Computed values

| formula | symmetry | case | method | result |
|---|---|---|---|---|
| TiPt8 | I4/mmm | (100) surface, 8.3 Å film | r²SCAN | mean density of states in a window of roughly ±0.2 eV centred on E$_F$ 1.128 states/eV per atom |
| RhCo$_3$Pt | R3m, No. 160 | - | r²SCAN | mean density of states in a window of roughly ±0.2 eV centred on E$_F$ 0.858 states/eV per atom; near-E$_F$ spin polarization -55.59 %; largest on-site spin moment 2.119 Bohr magnetons |